HSEsol gives AlGeO<sub>3</sub> [P-31m] a net magnetic moment μ of 0.00 μB/atom.
r²SCAN gives Sc4TaN5 [I4/m] a net magnetic moment μ of 0.00 μB/atom.
r²SCAN predicts that Pt4Ag [R-3m] has a net magnetic moment μ of 0.00 μB/atom.
r²SCAN predicts that pyrochlore yttrium pyrogermanate [Fd-3m] has a net magnetic moment μ of 0.00 μB/atom.
r²SCAN gives Mg<sub>2</sub>P<sub>2</sub>Sr [P-3m1] a net magnetic moment μ of 0.00 μB/atom.
HSE gives ordered In<sub>1.5</sub>Al<sub>0.5</sub>O<sub>3</sub> [R-3] a net magnetic moment μ of 0.00 μB/atom.
HSE gives CaC2-type strontium carbide a net magnetic moment μ of 0.00 μB/atom.
r²SCAN gives Rb<sub>2</sub>S<sub>4</sub>Zn<sub>3</sub> [Ibam] a net magnetic moment μ of 0.00 μB/atom.
r²SCAN+U predicts that iron phosphate [Cmcm] has a net magnetic moment μ of 0.00 μB/atom.
r²SCAN+rVV10 predicts that CsK2SnTe3 [P21/c] has a net magnetic moment μ of 0.00 μB/atom.
r²SCAN predicts that CuLaTe<sub>2</sub> [R-3m] has a net magnetic moment μ of 0.00 μB/atom.
r²SCAN gives FeLa<sub>3</sub>MnS<sub>7</sub> [P6<sub>3</sub>] a net magnetic moment μ of 0.00 μB/atom.